Computed values

We ran HSE06 + spin-orbit coupling on conduction-band electrons in indium(I) sulfide in No. 157 and found that its maximum power factor divided by relaxation time at 300 K is 11 ×10¹⁰ W/(m K² s), its maximum power factor divided by relaxation time at 600 K is 32 ×10¹⁰ W/(m K² s) and its maximum power factor divided by relaxation time at 900 K is 49 ×10¹⁰ W/(m K² s).

We ran r2SCAN and r2SCAN+rVV10 on CuPSe$_4$ in No. 15 and found that its high-frequency dielectric constant ε$_∞$ is 9.03, its ε$_0$ − ε$_∞$ is 2.42, its RI is 3.00, its birefringence Δn is 1.054, its sub-bandgap reflectance is 0.251 and its α$_{el}$ is 28.1 Å³ per formula unit.

When conduction-band electrons in defect chalcopyrite HgAl$_2$S$_4$ is calculated with r2SCAN + spin-orbit coupling, the (PF/τ)_max (300 K, abs(S) ≥ 100 μV/K) is 2.2 ×10¹⁰ W/(m K² s), the (PF/τ)_max (600 K, abs(S) ≥ 100 μV/K) is 6.1 ×10¹⁰ W/(m K² s) and the (PF/τ)_max (900 K, abs(S) ≥ 100 μV/K) is 16 ×10¹⁰ W/(m K² s).

When zirconium oxide phosphate in No. 64 is calculated with r2SCAN, the vibrational free energy at 50 K is 90 meV per atom, the vibrational free energy at 100 K is 88 meV per atom, the vibrational free energy at 200 K is 81 meV per atom, the vibrational free energy at 298 K is 67 meV per atom, the vibrational free energy at 600 K is -6 meV per atom and the vibrational free energy at 1000 K is -155 meV per atom.

We ran r2SCAN+U on Y$_2$Mo$_2$O$_7$ in No. 88 and found that its yttrium phonon band centre is 159 cm⁻¹, its molybdenum phonon band centre is 242 cm⁻¹ and its oxygen phonon band centre is 423 cm⁻¹.

When CuInAl$_4$Se$_8$ in No. 5 is calculated with r2SCAN, the Al rms displacement from equilibrium along a, ⟨u_a²⟩^(1/2), at 298 K is 0.106 Å, the rms displacement u$_{rms}$ of Al along [010] at T = 298 K is 0.100 Å, the square root of the c-axis mean-square displacement (MSD) of Al at 298 K is 0.103 Å, the Se rms displacement from equilibrium along a, ⟨u_a²⟩^(1/2), at 298 K is 0.106 Å, the rms displacement u$_{rms}$ of Se along [010] at T = 298 K is 0.105 Å and the square root of the c-axis mean-square displacement (MSD) of Se at 298 K is 0.103 Å.

We ran r2SCAN on Ba$_3$Rh$_2$MoO$_9$ in No. 194 and found that its high-frequency dielectric constant ε$_∞$ is 7.45, its ε$_0$ − ε$_∞$ is 14.4, its RI is 2.73, its birefringence Δn is 0.197, its sub-bandgap reflectance is 0.215 and its α$_{el}$ is 33.0 Å³ per formula unit.

When shandite Co$_3$InSnS$_2$ is calculated with r2SCAN, the temperature coefficient of the valence band edge at 300 K (fixed lattice) is 0.05 meV/K, the zero-point shift ΔE$_{VBM}$ without lattice expansion is 10 meV and the valence band edge shift at 300 K (fixed lattice) is 20 meV.

When strontium hydroxychloride in No. 186 is calculated with r2SCAN (remark: signs depend on the cell's orientation), the e$_{15}$ is -0.20 C/m2, the e$_{31}$ is 0.16 C/m2 and the e$_{33}$ is -0.40 C/m2.

When conduction-band electrons in ZnInGaTe$_2$Se$_2$ in No. 5 is calculated with HSE06 + spin-orbit coupling, the Seebeck coefficient (1e+18 cm⁻³ doping, 300 K) is -349 μV/K, the Seebeck coefficient (1e+19 cm⁻³ doping, 300 K) is -166 μV/K and the Seebeck coefficient (1e+20 cm⁻³ doping, 300 K) is -49 μV/K.

We ran r2SCAN + spin-orbit coupling on conduction-band electrons in chalcopyrite CdSiSb$_2$ (remark: The undoped crystal's own electrons and holes change the coefficient by 10 μV/K or more up to 10¹⁸ per cm³ at 900 K, and the second set's often at heavier doping and lower temperature too. Those values hang on the gap, and on giving electrons and holes the same relaxation time. r2SCAN usually makes a gap too narrow. HSE06 gives these bands a gap of 0.84 eV) and found that its maximum power factor divided by relaxation time at 300 K is 14 ×10¹⁰ W/(m K² s), its maximum power factor divided by relaxation time at 600 K is 45 ×10¹⁰ W/(m K² s) and its maximum power factor divided by relaxation time at 900 K is 79 ×10¹⁰ W/(m K² s).

When Cs₃Sr₂USe₆ in #12 (T = 300 K) is calculated with r2SCAN+rVV10, the κ$_L$ along a in a single 100 nm grain is 1.1 W m-1 K-1, the single-grain lattice thermal conductivity κ$_l$ (b axis, 100 nm grain) is 1.0 W m-1 K-1 and the phonon thermal conductivity in the c direction inside one 100 nm grain is 0.91 W m-1 K-1.

We ran r2SCAN+rVV10 on BaCaS$_2$ in No. 166 and found that its phonon cutoff frequency is 311 cm⁻¹, its frequency of the uppermost LO branch as q → 0 is 311 cm⁻¹, its average phonon frequency is 165 cm⁻¹, its Debye temperature from the mean phonon frequency is 316 K, its largest phonon band gap is 0 cm⁻¹ and its zero-point vibrational energy is 30.6 meV per atom.

We ran r2SCAN + spin-orbit coupling on conduction-band electrons in natisite-type lithium titanium silicate and found that its Seebeck coefficient (1e+18 cm⁻³ doping, 300 K) is -691 μV/K, its Seebeck coefficient (1e+19 cm⁻³ doping, 300 K) is -493 μV/K, its Seebeck coefficient (1e+20 cm⁻³ doping, 300 K) is -298 μV/K and its Seebeck coefficient (1e+21 cm⁻³ doping, 300 K) is -127 μV/K.

We ran r2SCAN on Mo2AlC in R3m and found that its resistivity at 300 K with current parallel to a is 13 μΩ-cm and its resistivity ρ$_c$ at T = 300 K is 35 μΩ-cm.

We ran r2SCAN + spin-orbit coupling on Tl$_3$SbS$_3$ in No. 160 (remark: The undoped crystal's own electrons and holes change the coefficient by 10 μV/K or more up to 10¹⁸ per cm³ at 900 K, and the second set's often at heavier doping and lower temperature too. Those values hang on the gap, and on giving electrons and holes the same relaxation time. r2SCAN usually makes a gap too narrow. HSE06 gives these bands a gap of 1.58 eV) and found that its intrinsic a-axis conductivity per unit relaxation time (σ$_a$/τ) at T = 900 K is 0.0028 ×10¹⁸ per Ω m s and its ratio of c-axis electrical conductivity to relaxation time at 900 K without doping is 0.0050 ×10¹⁸ per Ω m s.